Computed values

When W incorporated on the Hf sublattice in ferroelectric orthorhombic hafnium oxide (net spin 1 μB at charge +1 and 2 μB at charge 0) is calculated with DD-r2SCAN (remark: such values missed their lab check), the emission width at 0 K (electron capture at charge +1) is 0.56 eV and the emission width at 0 K (hole capture at charge 0) is 0.54 eV.
We ran r2SCAN on a vacancy–C defect pair (v(O)–C(Al)) in alpha-alumina (space group R-3c, No. 167) (net spin 0 μB at charge +1 and 1 μB at charge 0, in a metastable form at charge +1) (remark: it has rearranged away from the named sites; one charge is never the lowest (negative U); such values missed their lab check) and found that its emission width at 0 K (electron capture at charge +1) is 0.86 eV and its emission width at 0 K (hole capture at charge 0) is 0.77 eV.